Compound, Space group, System, Functional, Mean density of states in a window of roughly ±0.2 eV centred on E_F [states/eV per atom], Strain energy [meV/atom], Average in-plane stress (tensile positive) [GPa]
monoclinic MoSe2, "P2_1/m, No. 11", biaxially strained by -3.6% in the (001) plane, r2SCAN+D3(BJ), 0.231, 38.39, -8.154